Simulation summary

Compound  Symmetry  System  Theory  Result
RbKAuP  Amm2  Sn substituting for P (4-fold site), 1 in 8  hybrid DFT (HSE06)  unit cell dimension a 6.741 Å; cell parameter along the b axis 10.22 Å; cell parameter along the c axis 7.386 Å; ⟨dNN⟩ (dopant site, 2-fold coordination) 2.667 Å; change in cell volume per atom 4.781 %
BaGe2  Pnma  -  DFT (r2SCAN)  unit cell dimension a 9.173 Å; cell parameter along the b axis 6.846 Å; cell parameter along the c axis 11.70 Å